Calculated properties

crystal  symmetry  case  functional  remark  result
LaCu4P3  P4/mmm  -  PBEsol  -  N(E) within ~0.4 eV of E$_F$ 0.330 states/eV per atom
Ti2Rh  I4/mmm  -  vdW-DF3-opt1  -  N(E) within ~0.4 eV of E$_F$ 0.657 states/eV per atom
tetragonal AgInZr$_2$  I4/mmm, #139  neutral vacancy on the In sublattice, 32-atom simulation cell  PBEsol  -  N(E) within ~0.4 eV of E$_F$ 0.964 states/eV per atom
tetragonal Au$_3$Cu$_2$Ge  P4/mmm, #123  (110) facet, film 4.4 angstroms in thickness  PBEsol  -  work function Φ 4.81 eV
Ti5In11  P4mm  -  PBEsol  -  N(E) within ~0.4 eV of E$_F$ 0.571 states/eV per atom
triclinic O$_{12}$Se$_4$TeTi  P$\bar{1}$, #2  -  r2SCAN  doubtful: the cell and its end members may not have kept one structure  E$_{mix}$ (ref. TeSe$_2$O$_6$ and TiSe$_2$O$_6$, both P21/c) 1.665 meV atom⁻¹
rhombohedral Co$_2$Rh$_3$Ru$_3$  R$\bar{3}$m, #166  (11$\bar{2}$0) facet, film 4.0 angstroms in thickness  PBEsol  -  magnetization M 0.40 μB per atom
triclinic Au$_3$Sn$_2$Sr  P$\bar{1}$, #2  neutral vacancy on the Sn sublattice (8-fold site), 24-atom simulation cell  r2SCAN  -  mean radial shift ⟨Δr⟩ of the defect's first neighbours (negative if inward) -0.088 angstrom; largest displacement of a host atom 0.442 angstrom
monoclinic Cd$_2$MgSe$_3$  Cm, #8  As incorporated on the Se sublattice (site 2 of 6), 1 out of 12  PBEsol  doubtful: it relaxed to a cell whose proportions differ from the given one's by over 8%  substitution energy 2.16 eV
K2TaSnO6  Fm-3m  neutral O vacancy, 30-atom cell, from the pure elements  PBEsol  -  defect formation energy 0.06 eV
Rb2Mn3S4  Ibam  neutral S vacancy, 36-atom cell  PBEsol  not the ground state; doubtful: it relaxed to a cell whose proportions differ from the given one's by over 8%  total spin moment m$_s$ of the cell 58 Bohr magnetons; maximum atom-resolved spin moment 4.194 Bohr magnetons
rhombohedral GaIn$_2$P$_3$  R3, #146  neutral vacancy on the Ga sublattice (site 1 of 2), 24-atom simulation cell  PBEsol+D3(BJ)  doubtful: the moment doesn't fit the electron count, so bands are partly filled on this k-mesh  total spin moment m$_s$ of the cell 1.297 Bohr magnetons; maximum atom-resolved spin moment 0.114 Bohr magnetons
tetragonal AuCu$_8$  I4/mmm, #139  (110) facet, film 10.9 angstroms in thickness  HSE06  -  calculated band gap 0.00 eV
trigonal Al$_2$C$_2$TaTi$_3$  P3m1, #156  (11$\bar{2}$0) facet, film 7.6 angstroms in thickness  PBEsol  -  N(E) within ~0.2 eV of E$_F$ 0.695 states/eV per atom
rhombohedral Al$_2$B$_2$P$_3$Sb  R3m, #160  (11$\bar{2}$0) facet, film 9.1 angstroms in thickness  LDA  -  electron affinity (EA) 4.67 eV
Nb3Au2  -  (110) film, about 10 Å thick, with Ta for the outermost Nb  PBEsol  -  work function Φ 4.85 eV